Formula; Symmetry; System; Functional; Remark; Result
H–Te pair (neutral atoms, isolated); -; lowest state found, referenced to the free atoms; scalar-relativistic MP2; not checked against measurements; "interaction energy (1.2 Å apart) 0.801 eV; interaction energy (1.3 Å apart) -1.007 eV; interaction energy (1.4 Å apart) -2.049 eV"
gaseous CuO⁺; -; triplet, cation of: copper monoxide; ωB97X-D3(BJ); -; "Hirshfeld charge on the Cu atom 0.90 e; Hirshfeld charge on the O atom 0.10 e; Hirshfeld spin population on the Cu atom 0.27; Hirshfeld spin population on the O atom 1.73"
a-InGaZnO (In:Ga:Zn = 4:1:1); -; O atom (bonded to 2 In and 1 Zn at 1.99 to 2.09 Å), quenched, defect-free, sample ID 3; LAK on r2SCAN geometries; "such values missed their lab check; a learned potential made the glass"; quadrupole coupling C_Q of ¹⁷O 5.16 MHz
amorphous SiO2 with a surface OH density of 4.1 nm⁻²; -; "Al atom (in C4H10Al; bonded to 2 C, and to O of the surface) of reacted AlEt3 (split into C4H10Al (on O) and C2H5 (on Si)), at a coverage of 0.69/nm²"; PBEsol ΔSCF on r2SCAN+rVV10 geometries; "not checked against measurements; one small patch, and a learned potential made the glass; the surface is metastable, as it has a lower form; other products may be lower"; core-level Al 2p3/2 binding-energy shift (relative to Al bonded to 3 C in gaseous AlEt3) 0.29 eV
MoSi2; I4/mmm; free-standing 0.23 nm thick (110) film, 1 atomic layer, 300 K, current along [1-10]; RPBE on rescaled r2SCAN geometries; not checked against measurements; "ballistic conductance per width 5.27 G₀/nm; ballistic conductance per cross-sectional area 1.79 ×10¹⁵ S/m²; ratio to the bulk's ballistic conductance per area 15.4; ratio to the bulk's conductivity (at the same constant relaxation time) 23.4; share of the ballistic conductance in the majority spin channel 43 %"
bare Mo(110); -; reaction C6H6 → C6H5* + H* (by C-H scission), 1.12 nm² cell; r2SCAN+rVV10; not checked against measurements; reaction energy (from the separated reactants to the adsorbed products) -2.82 eV
borosilicate glass with an atomic ratio B:Si = 4:15 (modeled as Si30B8O72); -; reaction B-O + H2O → B-OH + H-O of one molecule with one B-O bond, search over bonds of this kind, lowest result; rev-vdW-DF2 on r2SCAN+rVV10 geometries; "barely checked against measurements; the glass is a bond-switching model; probably about 0.2 eV too low, to judge by coupled cluster on molecules"; transition-state energy (relative to the free gas and the empty glass) 0.30 eV
3C-SiC; F-43m; Al on C's site; DD-RSH-CAM; "a charge may not be stable; an unsure finite-size correction; this method missed its lab check"; "transition level above valence band (+5/+4) 0.22 eV; transition level below conduction band (+5/+4) 2.22 eV"
clean RuAl(110) slab; -; "surface Al atom (bonded to 6 Ru and 4 Al, and to Cl and Mo of the adsorbate; 0.2 Å below the adsorbate-free surface's top heavy atom) beside intact adsorbed MoO2Cl2, at a coverage of 1.00/nm²"; r2SCAN ΔSCF on r2SCAN+rVV10 geometries; "its lab check passed, but had no case like this; partly dissociated, with a bond stretched by over 18%; at best metastable, as a reacted form is lower"; "core-level Al 2p3/2 binding-energy shift (relative to the substrate's own line) 0.59 eV; initial-state part of the Al 2p3/2 shift (relative to the substrate's own line) 0.72 eV; final-state (screening) part of the Al 2p3/2 shift (relative to the substrate's own line) -0.13 eV"
silicon; Fd-3m; perfect screw dislocation, Burgers vector 1/2⟨110⟩, line along ⟨110⟩, core structure: shuffle set, in the middle of a six-membered ring, dipole array with cores 19 Å apart; r2SCAN; not checked against measurements; "smallest bond angle (at the core) 92 degrees; largest bond angle (at the core) 128 degrees; lowest change in an atom's Voronoi volume from the bulk (at the core) -2.2 %; highest change in an atom's Voronoi volume from the bulk (at the core) 0.9 %"
CH2N adsorbed on Ru(0001); -; -; optB88-vdW//rev-vdW-DF2; the same calculation in rev-vdW-DF2 missed its lab check; formation energy (against CH4(g), NH3(g) and H2(g)) 0.44 eV
IGZO; P2/m; H interstitial defect adjacent to Li replacing Zn, Ga and Zn ordered in rows, charge +1, spin 1/2, about C1 symmetry, nucleus: Zn with 4 O at 1.93 to 1.98 Å, 2.53 Å from the atom with the most spin; DD-PBE0 on HSE06 geometries; -; "quadrupole coupling eQVzz/h of ⁶⁷Zn -7.35 MHz; net spin on the atom (in its Voronoi cell) 0.007 electrons"
one Ru adatom on free-standing monolayer 1H-MoS2 with a 21.8° pentagon-heptagon tilt boundary containing Mo-Mo bonds; -; -; r2SCAN+rVV10; this method missed its lab check; "binding energy (at its deepest site, against the free atom, positive if bound) 5.70 eV; energy relative to the free atom (at the transition state for passing through) -4.52 eV; energy relative to bulk Ru (at its deepest site) 0.98 eV; energy relative to bulk Ru (at the transition state for passing through) 2.15 eV; energy relative to an adatom on the pristine sheet (at its deepest site) -2.85 eV; energy relative to an adatom on the pristine sheet (at the transition state for passing through) -1.67 eV"
gas-phase dissociative ionization e⁻ + Se(OH)(OEt) → Se(OEt)⁺ + OH + 2 e⁻; -; -; B2GP-PLYP-D3(BJ)//ωB97X-D3(BJ); not checked against measurements; thermochemical threshold energy at 0 K 11.27 eV
brookite TiO2 with 1 Al for Ti and 1 Ta for Ti in 16 formula units; -; most stable configuration found, fully relaxed cell, P1 symmetry; HSE06 on r2SCAN+rVV10 geometries; "not checked against measurements; the brookite cell's phonons weren't tested"; calculated band gap 3.9 eV
OH- and NH-terminated β-Si3N4(0001) (6.0 OH/nm², 6.0 NH/nm²); -; reaction Mo(MeCp)(CO)2(NO) → Mo(MeCp)(CO)(NO)* + CO (Mo(MeCp)(CO)2(NO) = dicarbonyl(methylcyclopentadienyl)(nitrosyl)molybdenum), cell footprint 1.50 nm²; r2SCAN+rVV10; "not checked against measurements; the slab has a lower form"; "reaction energy (from the separated reactants to the adsorbed products) 0.68 eV; reaction energy (from the separated reactants to the separated products) 0.79 eV; desorption energy of the gaseous product 0.11 eV"